{"compound": "ordered W0.75Mo0.25Te2", "space_group": "No. 25", "system": "V_{W}^{0} (site 1 of 3), supercell size: 24 atoms, reference: pure elements", "method": "rev-vdW-DF2", "formation energy [eV]": 2.44}
{"compound": "InGaAl2N4", "space_group": "P-42m", "system": "neutral In vacancy, 32-atom cell, from the pure elements", "method": "PET-OMat-S+D3(BJ) (machine-learned potential)", "formation energy [eV]": 6.11}
{"compound": "ordered Ge1.5Si1.5N4", "space_group": "No. 174", "system": "Si_{Ge}^{0}, supercell size: 28 atoms, reference: pure elements", "method": "PW91", "remark": "doubtful: it includes the strain energy of another functional's geometry", "formation energy [eV]": -2.55}
{"compound": "ScTaO4", "space_group": "Cmmm", "system": "neutral Sc-on-Ta antisite, 24-atom cell, from the pure elements", "method": "LAK", "remark": "doubtful: it includes the strain energy of another functional's geometry", "formation energy [eV]": 3.90}
{"compound": "Fe2EuAs2", "space_group": "No. 139", "system": "V_{As}^{0}, supercell size: 25 atoms, reference: pure elements", "method": "DFT (PBEsol)", "remark": "doubtful", "formation energy [eV]": 3.60}
{"compound": "SnAgSe2", "space_group": "No. 166", "system": "V_{Se}^{0}, supercell size: 28 atoms, reference: pure elements", "method": "DFT (PBEsol)", "remark": "doubtful: it includes the strain energy of another functional's geometry", "formation energy [eV]": 1.90}
{"compound": "rock-salt BaS", "space_group": "No. 225", "system": "Ba_{i}^{0}, supercell of 32 atoms, under sulfur-rich conditions", "method": "DFT (PBEsol)", "formation energy [eV]": 7.04}
{"compound": "FeCo", "space_group": "No. 166", "system": "V_{Co}^{0}, supercell of 32 atoms, under iron-rich conditions", "method": "DFT (PBE)", "formation energy [eV]": 1.92}
{"compound": "InGaN2", "space_group": "Pmc21", "system": "neutral In vacancy, 32-atom cell, from the pure elements", "method": "RPBE", "remark": "doubtful: it includes the strain energy of another functional's geometry", "formation energy [eV]": 5.13}
{"compound": "Se5S", "space_group": "C2", "system": "neutral Se vacancy (site 3 of 3), 36-atom cell, Se-rich", "method": "r²SCAN+rVV10", "remark": "doubtful: it includes the strain energy of another functional's geometry", "formation energy [eV]": 1.23}
{"compound": "PbSiC2", "space_group": "No. 115", "system": "Pb_{Si}^{0}, supercell size: 32 atoms, reference: pure elements", "method": "PBE+D3", "formation energy [eV]": 3.21}
{"compound": "Hf3Ti3N4O6", "space_group": "Amm2", "system": "neutral O vacancy (next to 4 Ti), 48-atom cell, from the pure elements", "method": "r2SCAN meta-GGA", "formation energy [eV]": 5.33}
{"compound": "Sb2Te3", "system": "V_{Te}^{0} (6-fold site) in a sheet, biaxial ε∥ = -2%, cell size 45 atoms, Sb-rich chemical potentials", "method": "PW91", "remark": "doubtful: it includes the strain energy of another functional's geometry", "formation energy [eV]": 1.47}
{"compound": "ordered Sn0.25Si0.75O2", "space_group": "No. 71", "system": "Sn_{Si}^{0} (4-fold site), supercell size: 36 atoms, reference: pure elements", "method": "r2SCAN meta-GGA", "remark": "doubtful: it includes the strain energy of another functional's geometry", "formation energy [eV]": 3.17}
{"compound": "ordered Ge0.5Si0.5O2", "space_group": "No. 82", "system": "V_{Si}^{0}, supercell size: 30 atoms, reference: pure elements", "method": "MACE-MPA-0 (machine-learned potential)", "formation energy [eV]": 12.49}
{"compound": "rock-salt PbSe", "space_group": "Fm-3m", "system": "neutral F interstitial, 32-atom cell, Se-rich", "method": "WC", "remark": "doubtful: it includes the strain energy of another functional's geometry", "formation energy [eV]": -1.86}